Formula, Case, Method, Remark, ΔE_uptake of the ligand [eV]
"fluorinated monoclinic HfO2(-111), with 18.3 F per nm²", "reaction HfCl2* + F* + HCl(g) → HfCl3* + HF(g) at a top Hf atom (originally bonded to already come out onto the surface, 6.3 Å from its site, and has 6 F), in a rebuilt form of the surface, 1.31 nm² cell", HSE06-D3(BJ)//r2SCAN+rVV10, "not checked against measurements; the surface has many rebuilt forms, and lower ones may exist; the surface is metastable, as it has a lower form", 0.14
a-SiO2 with free OH at 1.4 per nm², "reaction Si* + Htfac(g) → Si(tfac)* + H* (on O) (tfac = trifluoroacetylacetonate) at a top Si atom (originally bonded to 4 O), 1.45 nm² surface cell", HSE06-D3(BJ)//r2SCAN+rVV10, "not checked against measurements; one patch of a glass that a learned potential made; the site is in a strained three-membered ring; the surface is metastable, as it has a lower form", -1.49
rutile SnO2(110) fluorinated to a coverage of 9.3 F atoms/nm², "reaction Sn* + F* + CH3OH(g) → Sn(OCH3)* + HF(g) at a top Sn atom (originally bonded to 5 O and 1 F), 1.29 nm² surface cell", HSE06-D3(BJ)//r2SCAN+rVV10, not checked against measurements; a state may be metastable; sensitive to the slab's thickness, 0.17
a-HfO2 with 6.7 F/nm², "reaction Hf* + pyridine(g) → Hf(py)* (py = pyridine) at a top Hf atom (originally bonded to 5 F and 1 O), 1.19 nm² surface cell", rev-vdW-DF2//r2SCAN+rVV10, "not checked against measurements; a state may be metastable; one patch of a glass that a learned potential made; the surface is metastable, as it has a lower form", -1.08
fluorinated α-Al2O3 (0001) surface with an F coverage of 10.2 nm⁻², "reaction Al(acac)2* + F* + Sn(acac)2(g) → Al(acac)3* + SnF(acac)(g) at a top Al atom (originally bonded to 3 F and 3 O), rebuilt surface, 1.37 nm² simulation cell", r2SCAN+rVV10, "not checked against measurements; a state may be metastable; crowded by its periodic images; the starting site has a lower form; the surface has many rebuilt forms, and lower ones may exist", -0.06
β-ZrF4(100) plus one ZrF4 formula unit, "reaction Zr* + F* + SiCl4(g) → ZrCl* + SiFCl3(g) at the added Zr atom (originally bonded to 6 F), 1.54 nm² surface cell", ωB97M-V//r2SCAN+rVV10, not checked against measurements, -0.24
pristine anatase TiO2(101), "reaction Ti(acac)3* + Hacac(g) → Ti(acac)4* + H* (on O) at a top Ti atom (originally bonded to 5 O), 1.55 nm² surface cell", ωB97M-V//r2SCAN+rVV10, not checked against measurements; a state may be metastable; crowded by its periodic images, -1.05
a-HfF4, "reaction HfBr* + F* + HBr(g) → HfBr2* + HF(g) at a top Hf atom (originally bonded to 6 F), 1.39 nm² surface cell", RPBE//r2SCAN+rVV10, not checked against measurements; one site of one small amorphous model, 0.50
"fluorinated (111) surface of cubic bixbyite Y2O3, 3.1 F atoms/nm²", "reaction Y* + F* + SiCl4(g) → YCl* + SiFCl3(g) at a top Y atom (originally bonded to 3 O and 3 F), 1.94 nm² surface cell", rev-vdW-DF2//r2SCAN+rVV10, not checked against measurements, -0.44
LaF3 (0001) surface, "reaction La* + F* + SiCl4(g) → LaCl* + SiFCl3(g) at a top La atom (originally bonded to 9 F), 1.33 nm² surface cell", ωB97M-V//r2SCAN+rVV10, not checked against measurements, -0.74
LaCl3(10-10), "reaction La(OiPr)* + Cl* + iPrOH(g) → La(OiPr)2* + HCl(g) at a top La atom (originally bonded to 8 Cl), 1.96 nm² cell", ωB97M-V//r2SCAN+rVV10, not checked against measurements, 0.34
"fluorinated beta-Ga2O3(010), 11.6 F/nm²", "reaction Ga(OH)2* + F* + H2O(g) → Ga(OH)3* + HF(g) at a top Ga atom (originally bonded to 3 F and 2 O), 1.37 nm² surface cell", RPBE//r2SCAN+rVV10, "not checked against measurements; a state may be metastable; the surface is metastable, as it has a lower form", 0.26